TASK gives an O vacancy with added 2 H near the interface of SiO2 on the polar faces of GaN (0.7 Å into the amorphous SiO2 from interface 1, the Ga face, (0001), of GaN against SiO2) (remark: one site in one model; one charge is only metastable; the passivant doesn't stay bonded at the defect; the same calculation in HSE06 missed its lab check) a trap energy E_T − E_V for the +4/+2 transition, with respect to the GaN valence band of -0.27 eV and a trap energy E_T − E_V for the +3/+2 transition, with respect to the GaN valence band of -1.86 eV.